Relaxed structures from a DFT study of the aqueous cleavage of the Si-O bond of Si(OSiH3)F2-OSiH3 (a cluster model of SiO2) by H3PO4; no further explicit waters

They can include metastable forms and fragments. Learned potentials proposed many of the starting structures.

The reactants' complex (2 F, 9 H, 6 O, 1 P and 3 Si atoms, singlet), relaxed in B3LYP-D4 in a continuum of water:
21
pbc="F F F"
F -1.228 -0.993 1.645
Si -0.374 -1.936 0.665
F -0.678 -3.4 1.236
O 1.188 -1.69 0.857
Si 2.545 -0.757 0.649
O -0.954 -1.897 -0.817
Si -1.185 -1.108 -2.259
O -0.403 1.777 2.017
P -0.47 1.893 0.444
O -2.004 2.137 0.167
O 0.172 3.306 0.165
O 0.128 0.767 -0.296
H 2.46 0.466 1.474
H 3.672 -1.592 1.123
H 2.737 -0.436 -0.78
H -1.821 -2.1 -3.156
H -2.096 0.042 -2.076
H 0.111 -0.686 -2.829
H -0.656 0.9 2.361
H -2.29 1.979 -0.751
H 1.146 3.326 0.162

The products' complex (2 F, 9 H, 6 O, 1 P and 3 Si atoms, singlet), relaxed in B3LYP-D4 in a continuum of water:
21
pbc="F F F"
F -1.088 0.662 2.164
Si -1.791 0.352 0.774
F -3.348 0.506 1.049
O -1.314 1.362 -0.34
Si -0.695 1.955 -1.764
O 1.691 -0.074 0.544
Si 2.222 0.522 2.018
O -0.756 -1.374 -1.861
P -0.806 -2.238 -0.534
O 0.649 -2.393 0.01
O -1.504 -3.526 -0.63
O -1.533 -1.211 0.427
H -0.722 3.429 -1.656
H -1.545 1.5 -2.883
H 0.694 1.474 -1.918
H 1.668 -0.407 3.022
H 1.721 1.9 2.22
H 3.704 0.52 2.057
H -0.343 -1.806 -2.63
H 1.125 -1.523 0.207
H 1.97 0.369 -0.275

An intermediate (2 F, 9 H, 6 O, 1 P and 3 Si atoms, singlet), relaxed in B3LYP-D4 in a continuum of water:
21
pbc="F F F"
F -0.196 2.814 0.711
Si 0.017 1.15 0.742
F 1.119 1.266 1.927
O -1.54 0.848 1.12
Si -2.542 -0.434 1.409
O 0.553 1.11 -0.836
Si 0.653 2.346 -1.967
O 2.256 -2.455 0.749
P 0.995 -1.839 0.067
O 1.364 -1.327 -1.359
O 0.119 -3.124 -0.03
O 0.342 -0.732 0.845
H -2.152 -1.13 2.658
H -2.514 -1.39 0.276
H -3.907 0.121 1.555
H 1.138 1.687 -3.2
H 1.621 3.373 -1.527
H -0.681 2.94 -2.197
H 3.018 -1.859 0.87
H 1.118 -0.357 -1.422
H -0.781 -3.008 -0.39

An intermediate (2 F, 9 H, 6 O, 1 P and 3 Si atoms, singlet), relaxed in B3LYP-D4 in a continuum of water:
21
pbc="F F F"
F -0.517 -1.493 1.83
Si 0.198 -0.945 0.489
F 1.316 -2.17 0.458
O -0.443 -1.286 -0.972
Si -0.268 -2.402 -2.189
O -1.095 0.481 0.511
Si -2.375 0.681 -0.598
O 2.537 2.412 0.378
P 1.609 1.622 1.365
O 0.31 2.261 1.702
O 2.619 1.459 2.554
O 1.388 0.204 0.741
H 1.101 -2.326 -2.748
H -0.533 -3.763 -1.669
H -1.264 -2.047 -3.223
H -3.19 -0.546 -0.581
H -3.131 1.832 -0.06
H -1.853 0.991 -1.942
H 2.121 2.7 -0.455
H -0.786 1.283 1.047
H 2.257 1.052 3.363
